Compound & Space group & Case & Method & Result \\
\hline
orthorhombic SnHfSi$_{2}$O$_{8}$ & #65 & - & MACE-MPA-0 (machine-learned potential) & shear modulus (Hill average) 129.2 GPa; Young's modulus (Hill average) 327.1 GPa \\
orthorhombic Sn$_{7}$Si$_{3}$ & #44 & +1% biaxial strain parallel to (001) & r2SCAN+SOC & calculated band gap 0.00 eV \\